Simulation summary

formula & functional & remark & thermodynamic threshold (T = 0 K) [eV] \\
\hline
reaction ReH₄(g) + e⁻ → ReH₃⁻(g) + H(g) & B2GP-PLYP-D3(BJ)//ωB97X-D3(BJ) & not checked against measurements & 1.45 \\